Simulation summary

1. clean Si(111)-2×2 with adatoms, band of the Si-H stretch of SiH bonded to four Si (one mode per cell) at the reacting site after the step PH3(g) → PH2* + H* (at an adatom and the nearest rest atom (bare Si and bare Si)), 1.5 nm² cell: GGA-PBEsol (remark: not checked against measurements; the product may have lower forms; rough, from few k-points) IR intensity per cell summed over both in-plane directions 0.5 km/mol
2. SiO2(101) (α-cristobalite, 4.9 single silanols/nm²), band of the rock of CH3 bonded to N (the 2nd highest in wavenumber of 3 such; 2 modes per cell) at the reacting site before the step O-Hf(C5H5)(NMe2)2* → O-HfH(C5H5)(NMe2)* + MeN=CH2 (earlier: HfCp(NMe2)3 binds at O-H and loses NMe2 as HNMe2), 1.6 nm² cell: GGA-PBEsol (remark: not checked against measurements) IR intensity per cell with the field normal to the surface 82 km/mol